free-standing (010) slab of polar orthorhombic (Pca21) HfO2 with 6 cation layers, polar axis along c, 2 NH3 adsorbed on each surface per 26 Å² cell by r²SCAN+rVV10 (remark: not checked against measurements; the lowest empty level may be a vacuum state; sensitive to the arrangement of H; the k-mesh can miss a band edge) → mean electron affinity of the two faces 0.45 eV